Calculated properties

| Formula | System | Functional | Remark | Quadrupole coupling C_Q of ¹⁷O [MHz] |
|---|---|---|---|---|
| amorphous InGaZnO4 (cooled at 3 K/ps) | O atom (bonded to 1 In and 2 Ga; 3.71 Å from the defect) at interstitial H (charge -1; as H on metal; nearest metals Zn at 1.8 Å, In at 1.9 Å, Zn at 2.5 Å, In at 3.4 Å and Zn at 3.5 Å) | HSE06 on r2SCAN geometries | such values missed their lab check; a learned potential made the glass; usually not the lowest form at this charge; includes a lasting rearrangement of the glass | 4.34 |